Relaxed structures from a DFT study of Se on O's site in ZnO (P63mc)

They can include metastable forms and reference structures, such as a clean host or a free molecule. Learned potentials proposed many of the starting structures, and made any amorphous part.

A periodic cell (O149SeZn150, charge +2), relaxed in HSEsol:
300
Lattice="16.0773 0 0 -8.0386 13.9233 0 0 0 15.5023" pbc="T T T"
Zn 9.614 1.864 0
Zn 3.426 2.063 0.021
Zn 4.868 4.716 0.003
Zn 11.218 4.662 0.011
Zn -3.238 7.449 0
Zn 7.996 10.133 0.003
Zn -6.505 12.709 0.021
Zn 12.718 1.889 0.078
Zn -1.708 4.749 0.078
Zn 1.599 4.681 0.065
Zn 6.392 12.983 0.065
Zn -0.407 2.091 0.318
O 3.178 1.865 1.93
O -1.62 10.219 1.947
O -6.457 13.023 1.93
O -3.24 13.009 1.948
O -0.014 13.001 1.947
O 6.407 1.861 1.951
O 9.626 1.864 1.962
O 12.83 1.868 2.032
O 1.589 4.646 2.021
O 4.81 4.642 1.963
O 8.031 4.645 1.952
O -1.634 4.662 2.032
O 11.237 4.651 1.972
O -3.232 7.44 1.962
O -0.014 7.435 1.962
O 3.209 7.43 1.954
O 6.427 7.428 1.959
O 9.638 7.43 1.952
O -4.839 10.229 1.951
O 1.598 10.216 1.955
O 4.816 10.213 1.954
O 8.031 10.221 1.963
O 3.201 13.002 1.962
O 6.417 13.008 2.021
O -0.08 1.902 2.178
Zn 1.573 0.948 2.616
Zn 4.808 0.933 2.578
Zn 8.021 0.928 2.573
Zn 11.208 0.921 2.609
Zn 3.21 3.733 2.609
Zn 6.43 3.72 2.572
Zn 9.631 3.718 2.588
Zn 12.827 3.733 2.631
Zn -1.625 6.54 2.609
Zn 1.6 6.532 2.59
Zn 4.816 6.51 2.578
Zn 8.035 6.499 2.578
Zn 11.242 6.508 2.588
Zn -3.224 9.297 2.573
Zn -0.011 9.296 2.576
Zn 3.204 9.288 2.574
Zn 6.416 9.282 2.578
Zn 9.639 9.279 2.572
Zn -4.835 12.077 2.578
Zn -1.619 12.073 2.559
Zn 1.59 12.069 2.576
Zn 4.789 12.056 2.59
Zn 8.019 12.061 2.609
Zn 14.388 0.908 2.715
Zn -0.024 3.793 2.715
O 4.812 0.937 4.538
O 8.036 0.926 4.534
O 6.434 3.716 4.531
O 9.644 3.712 4.55
O 1.604 6.514 4.55
O 4.818 6.504 4.538
O 8.038 6.498 4.539
O 11.253 6.5 4.55
O -3.215 9.285 4.534
O -0.003 9.285 4.539
O 3.209 9.285 4.537
O 6.423 9.283 4.538
O 9.645 9.277 4.531
O -4.836 12.072 4.538
O -1.608 12.067 4.521
O 1.603 12.068 4.539
O 4.807 12.061 4.55
O 1.6 0.933 4.594
O 11.242 0.924 4.567
O 3.218 3.71 4.566
O 12.849 3.72 4.586
O -1.61 6.51 4.567
O 8.042 12.066 4.566
O 14.461 0.93 4.67
O -0.006 3.719 4.67
Zn 6.439 1.864 5.14
Zn -4.826 10.199 5.14
Zn -3.208 12.99 5.127
Zn -0.002 1.857 5.246
Zn 3.224 1.862 5.183
Zn 9.633 1.859 5.172
Zn 12.82 1.872 5.2
Zn 8.039 4.645 5.162
Zn -1.642 4.669 5.2
Zn 1.627 4.675 5.172
Zn 4.842 4.654 5.15
Zn 11.235 4.652 5.185
Zn -3.225 7.436 5.172
Zn -0.002 7.44 5.178
Zn 3.218 7.437 5.163
Zn 6.432 7.425 5.154
Zn 9.643 7.423 5.162
Zn -1.608 10.213 5.153
Zn 1.603 10.213 5.158
Zn 4.814 10.202 5.163
Zn 8.037 10.188 5.15
Zn -6.431 12.984 5.183
Zn -0.003 12.993 5.153
Zn 3.202 12.989 5.178
Zn 6.41 12.961 5.172
O 6.462 1.865 7.102
O 9.657 1.857 7.135
O 4.852 4.65 7.111
O 8.052 4.64 7.124
O 11.259 4.638 7.147
O 1.628 4.667 7.133
O -3.211 7.416 7.135
O 0.002 7.423 7.142
O 3.223 7.428 7.126
O 6.441 7.42 7.115
O 9.654 7.415 7.124
O -4.815 10.179 7.102
O -1.603 10.204 7.117
O 1.61 10.209 7.123
O 4.825 10.202 7.126
O 8.045 10.181 7.111
O -3.193 12.982 7.089
O 0.008 12.993 7.117
O 3.219 12.995 7.142
O 6.419 12.964 7.133
O 3.245 1.858 7.17
O 12.847 1.866 7.163
O -1.623 4.648 7.163
O -6.418 12.968 7.17
O 0.03 1.839 7.299
Zn 1.689 0.881 7.723
Zn 4.891 0.903 7.692
Zn 8.056 0.921 7.738
Zn 14.404 0.878 7.703
Zn 6.45 3.714 7.738
Zn 0.01 3.794 7.703
Zn 3.243 3.756 7.706
Zn 4.834 6.507 7.736
Zn 8.045 6.494 7.74
Zn -3.201 9.27 7.738
Zn 0.005 9.285 7.745
Zn 3.214 9.283 7.745
Zn 6.428 9.268 7.736
Zn 9.655 9.264 7.738
Zn -4.767 12.02 7.692
Zn 8.015 12.021 7.706
Zn -1.586 12.054 7.735
Zn 1.608 12.061 7.745
Zn 11.242 0.92 7.771
Zn 9.65 3.712 7.754
Zn 12.852 3.719 7.786
Zn -1.607 6.512 7.771
Zn 1.619 6.526 7.763
Zn 11.257 6.495 7.754
Zn 4.804 12.042 7.763
O 4.912 0.891 9.655
O 8.08 0.917 9.703
O 11.288 0.923 9.737
O 14.474 0.897 9.714
O 0.029 3.724 9.714
O 6.444 3.706 9.704
O 9.665 3.708 9.719
O 3.236 3.778 9.67
O -1.587 6.47 9.737
O 1.616 6.496 9.726
O 4.831 6.51 9.699
O 8.049 6.491 9.705
O 11.268 6.483 9.719
O -3.185 9.252 9.703
O 0.013 9.272 9.709
O 3.219 9.28 9.709
O 6.424 9.268 9.699
O 9.659 9.273 9.704
O -4.747 12.008 9.655
O 7.992 12.016 9.67
O -1.58 12.051 9.699
O 1.623 12.061 9.709
O 4.828 12.06 9.726
Zn 0.011 1.85 9.772
O 12.89 3.696 9.752
O 1.673 0.89 9.872
Zn 3.416 1.952 10.163
Zn -6.414 12.773 10.163
Zn 6.496 1.855 10.323
Zn 9.673 1.854 10.332
Zn 8.057 4.639 10.325
Zn 11.268 4.633 10.344
Zn 4.866 4.673 10.323
Zn -3.2 7.403 10.332
Zn 0.01 7.427 10.34
Zn 3.227 7.431 10.329
Zn 6.444 7.418 10.321
Zn 9.657 7.411 10.325
Zn -4.79 10.155 10.323
Zn -1.591 10.198 10.324
Zn 1.614 10.207 10.327
Zn 4.824 10.197 10.329
Zn 8.032 10.157 10.323
Zn -3.177 12.973 10.315
Zn 0.019 12.986 10.324
Zn 3.219 12.985 10.34
Zn 12.879 1.848 10.37
Zn -1.592 4.63 10.37
Zn 1.631 4.659 10.351
Zn 6.427 12.966 10.351
Zn 1.842 0.792 12.006
O 3.356 1.917 12.144
O -6.414 12.843 12.144
O 12.958 1.838 12.34
O 6.475 1.86 12.284
O 9.688 1.855 12.295
O -1.544 4.567 12.34
O 1.604 4.604 12.317
O 8.059 4.637 12.289
O 11.289 4.62 12.31
O 4.847 4.652 12.283
O -3.194 7.39 12.295
O 0.009 7.407 12.305
O 3.217 7.418 12.294
O 6.443 7.419 12.282
O 9.66 7.41 12.289
O -4.804 10.17 12.285
O -1.601 10.205 12.288
O 1.611 10.208 12.29
O 4.83 10.213 12.294
O 8.041 10.184 12.283
O -3.22 12.997 12.282
O 0.008 12.991 12.288
O 3.235 12.996 12.305
O 6.461 13.017 12.317
Zn 4.881 0.926 12.893
Zn 8.079 0.922 12.903
Zn 11.284 0.926 12.918
Zn 3.25 3.728 12.901
Zn 6.451 3.717 12.904
Zn 9.662 3.711 12.913
Zn -1.591 6.472 12.918
Zn 1.621 6.496 12.926
Zn 4.835 6.509 12.907
Zn 8.046 6.493 12.905
Zn 11.263 6.485 12.913
Zn -3.19 9.25 12.903
Zn 0.008 9.276 12.908
Zn 3.217 9.281 12.908
Zn 6.427 9.266 12.907
Zn 9.653 9.262 12.904
Zn -4.793 12.017 12.893
Zn 8.043 12.029 12.901
Zn -1.596 12.06 12.902
Zn 1.617 12.063 12.908
Zn 4.83 12.056 12.926
Zn 12.879 3.703 12.959
Zn 14.449 0.861 13.082
O 0.366 1.645 13.052
Zn 0.048 3.764 13.082
Se 1.335 1.086 14.565
O 4.833 0.949 14.861
O 8.032 0.922 14.865
O 11.206 0.924 14.877
O 6.424 3.72 14.873
O 9.637 3.714 14.877
O 12.84 3.725 14.923
O 3.234 3.841 14.865
O -1.629 6.541 14.877
O 1.594 6.507 14.887
O 4.82 6.537 14.867
O 8.034 6.5 14.87
O 11.248 6.505 14.877
O -3.214 9.29 14.865
O -0.009 9.294 14.871
O 3.2 9.291 14.869
O 6.395 9.264 14.867
O 9.636 9.284 14.873
O -4.837 12.047 14.861
O 7.937 11.987 14.865
O -1.634 12.082 14.866
O 1.593 12.068 14.871
O 4.808 12.074 14.887
O 14.333 0.944 15.012
O -0.082 3.823 15.012
Zn 6.466 1.868 15.493
Zn 8.038 4.649 15.493
Zn -0.009 7.448 15.5
Zn 3.206 7.443 15.493
Zn 6.433 7.424 15.501
Zn 9.638 7.422 15.493
Zn -4.816 10.174 15.493
Zn -1.61 10.223 15.486
Zn 1.597 10.216 15.494
Zn 4.803 10.21 15.493
Zn -3.234 13.005 15.489
Zn -0.012 12.991 15.486
Zn 3.191 12.992 15.5

A periodic cell (O149SeZn150, charge +1, net moment 1 μB), relaxed in HSEsol:
300
Lattice="16.0773 0 0 -8.0386 13.9233 0 0 0 15.5023" pbc="T T T"
Zn -0.025 1.868 0.034
Zn 9.662 1.861 0.009
Zn 12.857 1.86 0.003
Zn 1.585 4.655 0.033
Zn 4.855 4.657 0.038
Zn -0.006 7.428 0.003
Zn 3.217 7.434 0.004
Zn 6.441 7.43 0.004
Zn -1.604 10.194 0.009
Zn 1.61 10.21 0.003
Zn 4.822 10.211 0.002
Zn 8.04 10.198 0.004
Zn -6.429 12.958 0.039
Zn 0.01 12.989 0.012
Zn 3.217 12.993 0.003
Zn 6.424 12.989 0.004
Zn 6.477 1.871 0.055
Zn -3.205 12.947 0.055
O 0.002 1.854 1.985
O 3.217 1.855 1.955
O 6.438 1.857 2.006
O 9.65 1.857 1.969
O 12.862 1.858 1.963
O -1.609 4.642 1.952
O 1.611 4.64 1.984
O 4.825 4.64 1.989
O 8.043 4.643 1.957
O 11.255 4.641 1.957
O -3.215 7.424 1.957
O -0.001 7.424 1.963
O 3.216 7.428 1.963
O 6.434 7.425 1.963
O 9.648 7.425 1.957
O -4.823 10.206 1.957
O -1.607 10.206 1.969
O 1.608 10.209 1.965
O 4.824 10.21 1.963
O 8.04 10.207 1.964
O -6.43 12.993 1.99
O -3.213 12.987 2.006
O 0.003 12.993 1.972
O 3.216 12.995 1.965
O 6.429 12.993 1.963
Zn 1.615 0.93 2.599
Zn 4.822 0.929 2.6
Zn 8.054 0.921 2.598
Zn 11.257 0.927 2.586
Zn 14.46 0.922 2.584
Zn -0.011 3.719 2.583
Zn 3.217 3.705 2.599
Zn 6.446 3.722 2.595
Zn 9.65 3.716 2.582
Zn 12.861 3.715 2.58
Zn -1.611 6.497 2.58
Zn 1.608 6.509 2.583
Zn 4.824 6.51 2.584
Zn 8.044 6.498 2.581
Zn 11.255 6.497 2.576
Zn -3.216 9.277 2.582
Zn 0.002 9.28 2.586
Zn 3.216 9.286 2.584
Zn 6.43 9.282 2.583
Zn 9.648 9.277 2.581
Zn -4.823 12.049 2.595
Zn -1.594 12.057 2.598
Zn 1.613 12.064 2.587
Zn 4.82 12.064 2.585
Zn 8.028 12.059 2.585
O 11.252 0.927 4.547
O 14.459 0.923 4.543
O -0.011 3.719 4.54
O 9.647 3.714 4.545
O 12.86 3.714 4.542
O -1.609 6.498 4.542
O 1.607 6.509 4.543
O 4.822 6.509 4.544
O 8.039 6.498 4.543
O 11.254 6.497 4.54
O -3.216 9.281 4.545
O 0 9.284 4.547
O 3.214 9.285 4.546
O 6.429 9.283 4.544
O 9.646 9.281 4.544
O 1.608 12.066 4.549
O 4.819 12.066 4.546
O 8.028 12.062 4.544
O 1.611 0.932 4.572
O 4.815 0.933 4.576
O 8.044 0.924 4.558
O 3.214 3.708 4.572
O 6.44 3.717 4.553
O -4.822 12.057 4.553
O -1.602 12.064 4.558
Zn -0.021 1.864 5.139
Zn 1.59 4.655 5.138
Zn 4.837 4.656 5.141
Zn -6.437 12.975 5.142
Zn 3.213 1.857 5.197
Zn 6.443 1.862 5.154
Zn 9.651 1.86 5.167
Zn 12.855 1.86 5.163
Zn -1.618 4.647 5.167
Zn 8.048 4.647 5.171
Zn 11.254 4.644 5.161
Zn -3.218 7.424 5.161
Zn -0.006 7.429 5.163
Zn 3.214 7.433 5.165
Zn 6.436 7.429 5.162
Zn 9.648 7.425 5.161
Zn -4.824 10.199 5.171
Zn -1.609 10.204 5.167
Zn 1.607 10.211 5.165
Zn 4.822 10.211 5.164
Zn 8.038 10.204 5.162
Zn -3.214 12.981 5.154
Zn 0.006 12.992 5.174
Zn 3.214 12.995 5.166
Zn 6.423 12.992 5.166
O -0.037 1.873 7.104
O 6.444 1.866 7.126
O 9.645 1.861 7.131
O 12.851 1.861 7.126
O -1.616 4.646 7.13
O 8.041 4.644 7.134
O 11.252 4.644 7.125
O 1.575 4.665 7.103
O 4.849 4.664 7.106
O -3.219 7.426 7.125
O -0.01 7.433 7.126
O 3.213 7.429 7.129
O 6.437 7.43 7.125
O 9.647 7.425 7.125
O -4.824 10.207 7.134
O -1.613 10.209 7.131
O 1.606 10.213 7.129
O 4.82 10.212 7.127
O 8.038 10.203 7.125
O -6.437 12.961 7.107
O -3.218 12.978 7.126
O -0.003 12.996 7.138
O 3.212 12.995 7.129
O 6.427 12.996 7.129
O 3.206 1.862 7.21
Zn 1.53 0.888 7.641
Zn 3.212 3.8 7.64
Zn 4.871 0.9 7.678
Zn 11.249 0.927 7.743
Zn 14.446 0.926 7.745
Zn -0.013 3.72 7.746
Zn 9.649 3.717 7.748
Zn 12.855 3.716 7.745
Zn -1.614 6.502 7.745
Zn 1.597 6.518 7.744
Zn 4.829 6.519 7.743
Zn 8.042 6.501 7.746
Zn 11.253 6.498 7.744
Zn -3.218 9.277 7.748
Zn -0.001 9.287 7.743
Zn 3.213 9.287 7.747
Zn 6.427 9.284 7.74
Zn 9.645 9.277 7.746
Zn 1.608 12.067 7.75
Zn 4.818 12.066 7.747
Zn 8.023 12.051 7.743
Zn 8.05 0.927 7.751
Zn 6.438 3.721 7.751
Zn -4.827 12.056 7.751
Zn -1.601 12.057 7.751
O 1.541 0.895 9.624
O 3.211 3.789 9.622
O 4.829 0.925 9.687
O 8.032 0.927 9.716
O 11.246 0.926 9.706
O 14.454 0.924 9.709
O 0.008 3.708 9.716
O 6.419 3.708 9.72
O 9.642 3.715 9.712
O 12.862 3.715 9.71
O -1.61 6.496 9.71
O 1.603 6.514 9.709
O 4.822 6.513 9.707
O 8.039 6.495 9.71
O 11.253 6.498 9.707
O -3.22 9.285 9.713
O -0.002 9.29 9.706
O 3.212 9.288 9.712
O 6.425 9.285 9.703
O 9.648 9.283 9.71
O -4.825 12.079 9.72
O -1.61 12.073 9.716
O 1.604 12.069 9.714
O 4.817 12.067 9.712
O 8.025 12.06 9.707
Zn 3.167 1.886 9.775
Zn -0.025 1.854 10.327
Zn 6.442 1.86 10.346
Zn 9.646 1.859 10.323
Zn 12.847 1.86 10.32
Zn -1.61 4.642 10.329
Zn 8.037 4.643 10.333
Zn 11.252 4.644 10.327
Zn 1.597 4.664 10.326
Zn 4.828 4.663 10.324
Zn -3.219 7.426 10.327
Zn -0.011 7.437 10.32
Zn 3.214 7.435 10.328
Zn 6.437 7.433 10.32
Zn 9.648 7.425 10.326
Zn -4.825 10.21 10.333
Zn -1.611 10.209 10.323
Zn 1.605 10.213 10.327
Zn 4.822 10.211 10.325
Zn 8.035 10.201 10.32
Zn -6.447 12.98 10.324
Zn -3.214 12.984 10.346
Zn 0.002 12.994 10.336
Zn 3.212 12.996 10.327
Zn 6.422 12.991 10.328
Se 3.222 1.852 12.229
O -0.093 1.85 12.296
O 6.526 1.851 12.31
O 9.676 1.868 12.286
O 12.832 1.869 12.284
O -1.605 4.639 12.294
O 8.042 4.64 12.297
O 11.256 4.646 12.291
O 1.566 4.725 12.296
O 4.885 4.74 12.291
O -3.219 7.422 12.291
O -0.026 7.445 12.284
O 3.216 7.439 12.3
O 6.462 7.448 12.283
O 9.653 7.421 12.29
O -4.821 10.208 12.298
O -1.604 10.179 12.286
O 1.606 10.21 12.294
O 4.823 10.21 12.293
O 8.034 10.172 12.283
O -6.486 12.892 12.292
O -3.164 12.914 12.31
O 0.011 12.988 12.305
O 3.214 12.996 12.294
O 6.42 12.988 12.3
Zn 8.125 0.914 12.934
Zn 11.253 0.923 12.92
Zn 14.381 0.914 12.926
Zn -0.002 3.714 12.918
Zn 6.439 3.714 12.925
Zn 9.653 3.72 12.912
Zn 12.858 3.721 12.909
Zn -1.617 6.496 12.909
Zn 8.05 6.497 12.91
Zn 11.255 6.496 12.913
Zn 1.576 6.581 12.926
Zn 4.86 6.589 12.927
Zn -3.218 9.272 12.912
Zn 0.004 9.285 12.92
Zn 3.215 9.298 12.916
Zn 6.425 9.285 12.92
Zn 9.652 9.272 12.91
Zn -1.552 11.999 12.934
Zn 7.978 11.989 12.928
Zn -4.821 12.059 12.925
Zn 1.62 12.059 12.92
Zn 4.809 12.059 12.916
Zn 1.285 0.722 13.013
Zn 3.232 4.097 13.011
Zn 5.133 0.749 13.063
O 1.586 0.91 14.915
O 8.053 0.924 14.895
O 11.259 0.924 14.882
O 14.469 0.925 14.887
O 0.008 3.708 14.883
O 3.22 3.739 14.913
O 6.431 3.708 14.891
O 9.65 3.71 14.878
O 12.864 3.71 14.874
O -1.604 6.496 14.874
O 1.61 6.499 14.886
O 4.825 6.5 14.889
O 8.039 6.498 14.876
O 11.256 6.496 14.878
O -3.211 9.28 14.878
O 0.006 9.28 14.882
O 3.216 9.283 14.879
O 6.428 9.283 14.882
O 9.646 9.281 14.876
O -4.819 12.069 14.891
O -1.597 12.056 14.895
O 1.612 12.064 14.883
O 4.822 12.065 14.879
O 8.037 12.063 14.889
O 4.875 0.898 14.973
Zn 3.231 1.846 15.489
Zn -1.613 4.644 15.491
Zn 8.05 4.645 15.496
Zn 11.257 4.642 15.496
Zn -3.215 7.422 15.496
Zn 9.649 7.424 15.496
Zn -4.821 10.198 15.496

A periodic cell (O149SeZn150), relaxed in HSEsol:
300
Lattice="16.0773 0 0 -8.0386 13.9233 0 0 0 15.5023" pbc="T T T"
Zn -0.04 1.873 0.035
Zn 6.469 1.873 0.035
Zn 9.657 1.863 0.004
Zn 12.849 1.863 0.004
Zn 1.573 4.667 0.035
Zn 4.856 4.667 0.035
Zn -0.012 7.433 0.004
Zn 3.214 7.433 0.002
Zn 6.441 7.433 0.004
Zn -1.609 10.198 0.004
Zn 1.608 10.211 0.004
Zn 4.821 10.211 0.004
Zn 8.037 10.197 0.005
Zn -6.438 12.953 0.035
Zn -3.211 12.953 0.035
Zn 0.005 12.992 0.003
Zn 3.214 12.994 0.004
Zn 6.423 12.992 0.003
O 3.214 1.857 1.927
O -0.016 1.862 1.991
O 6.445 1.862 1.991
O 9.651 1.86 1.966
O 12.855 1.86 1.966
O -1.618 4.647 1.952
O 8.047 4.647 1.952
O 11.253 4.643 1.96
O 1.594 4.652 1.991
O 4.834 4.652 1.991
O -3.218 7.425 1.96
O -0.007 7.429 1.966
O 3.214 7.433 1.964
O 6.435 7.429 1.966
O 9.646 7.425 1.96
O -4.825 10.2 1.952
O -1.609 10.204 1.966
O 1.606 10.211 1.967
O 4.822 10.21 1.967
O 8.037 10.204 1.966
O -6.435 12.98 1.991
O -3.213 12.98 1.991
O 0.005 12.992 1.964
O 3.214 12.996 1.967
O 6.424 12.992 1.964
Zn 1.611 0.931 2.557
Zn 4.817 0.931 2.557
Zn 8.052 0.921 2.586
Zn 11.253 0.928 2.588
Zn 14.454 0.922 2.586
Zn -0.018 3.723 2.584
Zn 3.214 3.708 2.557
Zn 6.447 3.723 2.584
Zn 9.647 3.717 2.583
Zn 12.858 3.717 2.583
Zn -1.613 6.498 2.583
Zn 1.605 6.514 2.586
Zn 4.823 6.514 2.586
Zn 8.041 6.498 2.583
Zn 11.253 6.498 2.58
Zn -3.218 9.279 2.583
Zn -0.001 9.283 2.588
Zn 3.214 9.287 2.588
Zn 6.429 9.283 2.589
Zn 9.647 9.279 2.583
Zn -4.824 12.048 2.584
Zn -1.596 12.058 2.586
Zn 1.61 12.065 2.588
Zn 4.818 12.065 2.588
Zn 8.024 12.058 2.586
O 1.604 0.927 4.533
O 4.824 0.927 4.533
O 8.051 0.921 4.545
O 14.455 0.921 4.545
O -0.015 3.721 4.54
O 3.214 3.716 4.533
O 6.443 3.721 4.54
O 9.646 3.714 4.546
O 12.859 3.715 4.546
O -1.611 6.498 4.546
O 1.606 6.513 4.545
O 4.822 6.513 4.545
O 8.039 6.498 4.546
O 11.253 6.498 4.544
O -3.217 9.28 4.546
O 3.214 9.286 4.55
O 9.645 9.28 4.546
O -4.825 12.051 4.54
O -1.596 12.059 4.545
O 1.61 12.065 4.55
O 4.819 12.065 4.55
O 8.024 12.059 4.545
O 11.253 0.928 4.55
O -0.001 9.283 4.55
O 6.429 9.283 4.55
Zn -0.013 1.861 5.128
Zn 3.214 1.857 5.137
Zn 6.442 1.861 5.128
Zn 1.597 4.65 5.128
Zn 4.831 4.65 5.128
Zn -6.435 12.983 5.128
Zn -3.214 12.983 5.128
Zn 9.648 1.86 5.169
Zn 12.857 1.86 5.169
Zn -1.616 4.645 5.174
Zn 8.044 4.645 5.174
Zn 11.253 4.643 5.166
Zn -3.218 7.425 5.166
Zn -0.006 7.427 5.169
Zn 3.214 7.431 5.17
Zn 6.434 7.427 5.169
Zn 9.646 7.425 5.166
Zn -4.825 10.203 5.174
Zn -1.61 10.206 5.169
Zn 1.606 10.211 5.169
Zn 4.822 10.211 5.169
Zn 8.038 10.206 5.169
Zn 0.003 12.992 5.171
Zn 3.214 12.995 5.169
Zn 6.425 12.993 5.171
O -0.028 1.87 7.089
O 3.214 1.857 7.117
O 6.457 1.87 7.089
O 9.649 1.86 7.131
O 12.856 1.86 7.131
O -1.613 4.643 7.135
O 8.041 4.643 7.135
O 11.253 4.642 7.129
O 1.581 4.658 7.089
O 4.847 4.658 7.089
O -3.218 7.425 7.129
O -0.006 7.428 7.131
O 3.214 7.426 7.132
O 6.434 7.428 7.131
O 9.646 7.425 7.129
O -4.825 10.207 7.135
O -1.61 10.205 7.131
O 1.608 10.211 7.132
O 4.821 10.211 7.132
O 8.038 10.205 7.131
O -6.434 12.965 7.089
O -3.215 12.965 7.089
O -0.001 12.995 7.133
O 3.214 12.994 7.132
O 6.429 12.995 7.132
Zn 1.566 0.905 7.636
Zn 4.862 0.905 7.636
Zn 3.214 3.76 7.636
Zn 8.042 0.93 7.746
Zn 11.253 0.927 7.746
Zn 14.464 0.93 7.746
Zn -0.001 3.713 7.745
Zn 6.429 3.713 7.745
Zn 1.603 6.5 7.746
Zn 4.826 6.5 7.746
Zn 11.253 6.498 7.748
Zn 0 9.283 7.747
Zn 6.428 9.283 7.747
Zn -4.825 12.068 7.745
Zn -1.609 12.062 7.746
Zn 8.037 12.062 7.746
Zn 9.647 3.715 7.751
Zn 12.859 3.715 7.751
Zn -1.611 6.498 7.751
Zn 8.039 6.498 7.751
Zn -3.218 9.28 7.751
Zn 3.214 9.282 7.751
Zn 9.645 9.28 7.751
Zn 1.606 12.067 7.751
Zn 4.822 12.067 7.751
O 1.55 0.896 9.588
O 4.878 0.896 9.588
O 3.214 3.778 9.588
O 8.043 0.926 9.709
O 11.253 0.926 9.708
O 14.462 0.926 9.709
O 0.011 3.706 9.714
O 6.416 3.705 9.714
O 9.642 3.716 9.715
O 12.863 3.717 9.715
O -1.611 6.494 9.715
O 1.605 6.504 9.709
O 4.823 6.504 9.709
O 8.039 6.494 9.715
O 11.253 6.498 9.711
O -3.221 9.283 9.714
O 0 9.283 9.709
O 3.214 9.284 9.715
O 6.428 9.283 9.709
O 9.649 9.283 9.714
O -4.825 12.082 9.714
O -1.605 12.063 9.709
O 1.608 12.066 9.715
O 4.82 12.066 9.715
O 8.033 12.063 9.709
Zn 3.214 1.856 9.922
Zn 0.008 1.844 10.328
Zn 6.42 1.843 10.328
Zn 9.647 1.858 10.323
Zn 12.859 1.858 10.323
Zn -1.599 4.635 10.332
Zn 1.622 4.64 10.328
Zn 4.806 4.64 10.328
Zn 8.027 4.635 10.332
Zn 11.253 4.642 10.33
Zn -3.218 7.425 10.33
Zn -0.004 7.426 10.323
Zn 3.214 7.425 10.328
Zn 6.432 7.427 10.323
Zn 9.646 7.425 10.33
Zn -4.825 10.222 10.332
Zn -1.61 10.208 10.323
Zn 1.605 10.21 10.328
Zn 4.823 10.21 10.328
Zn 8.038 10.208 10.323
Zn -6.439 13.01 10.329
Zn -3.21 13.01 10.328
Zn -0.002 12.995 10.328
Zn 3.214 12.997 10.328
Zn 6.43 12.995 10.328
O -0.107 1.848 12.295
O 6.536 1.848 12.295
Se 3.215 1.857 12.257
O 9.678 1.868 12.286
O 12.828 1.868 12.286
O -1.607 4.64 12.298
O 8.035 4.64 12.298
O 11.253 4.647 12.295
O 1.561 4.738 12.295
O 4.867 4.738 12.295
O -3.222 7.423 12.294
O -0.028 7.448 12.286
O 3.214 7.446 12.299
O 6.456 7.448 12.286
O 9.65 7.423 12.294
O -4.825 10.213 12.298
O -1.603 10.176 12.286
O 1.607 10.211 12.295
O 4.821 10.211 12.295
O 8.031 10.176 12.286
O -6.493 12.908 12.295
O -3.156 12.908 12.295
O 0.016 12.985 12.299
O 3.214 12.995 12.295
O 6.412 12.985 12.299
Zn 8.119 0.914 12.925
Zn 11.253 0.923 12.92
Zn 14.387 0.914 12.925
Zn 0.011 3.706 12.909
Zn 6.418 3.706 12.909
Zn 9.646 3.719 12.908
Zn 12.86 3.719 12.908
Zn -1.615 6.495 12.908
Zn 8.043 6.495 12.908
Zn 11.253 6.498 12.914
Zn 1.578 6.576 12.925
Zn 4.85 6.576 12.925
Zn -3.222 9.278 12.908
Zn 0.004 9.285 12.92
Zn 3.214 9.298 12.919
Zn 6.425 9.285 12.92
Zn 9.65 9.278 12.908
Zn -1.556 12.003 12.925
Zn 7.984 12.004 12.925
Zn -4.825 12.081 12.909
Zn 1.62 12.059 12.919
Zn 4.809 12.059 12.919
Zn 1.327 0.767 13.038
Zn 5.102 0.766 13.039
Zn 3.214 4.037 13.039
O 8.055 0.925 14.889
O 11.253 0.923 14.884
O 14.451 0.925 14.889
O -0.003 3.714 14.882
O 6.431 3.714 14.882
O 9.648 3.712 14.876
O 12.857 3.712 14.876
O -1.61 6.501 14.876
O 1.601 6.515 14.889
O 4.827 6.515 14.889
O 8.038 6.501 14.876
O 11.253 6.498 14.88
O -3.215 9.28 14.876
O 0.003 9.285 14.884
O 3.214 9.288 14.883
O 6.425 9.285 14.884
O 9.643 9.28 14.876
O -4.824 12.065 14.882
O -1.597 12.054 14.889
O 1.611 12.065 14.883
O 4.817 12.064 14.883
O 8.025 12.054 14.889
O 1.551 0.897 14.972
O 4.878 0.896 14.972
O 3.214 3.777 14.973
Zn 3.214 1.857 15.434
Zn -1.617 4.646 15.489
Zn 8.045 4.646 15.489
Zn 11.253 4.643 15.497
Zn -3.218 7.425 15.497
Zn 9.647 7.425 15.497
Zn -4.825 10.202 15.489
